Calculations on the band of the O-H stretch of hydrogen-bonded OH bonded to Si (one mode per cell) at the reacting site before the step O-H* + O-Ru(C5H5)* → (O)2Ru* + CpH (earlier: RuCp2 binds at O-H and loses Cp as CpH) on amorphous SiO₂ slab bearing 4.1 OH per square nanometer of surface (1.5 nm² surface cell) with r2SCAN+rVV10 (remark: such values missed their lab check in r2SCAN+rVV10; one small patch, and a learned potential made the glass) yield a harm. freq. of 3510 cm⁻¹ and a harmonic frequency ω of the deuterated analog (D for H) of 2563 cm⁻¹.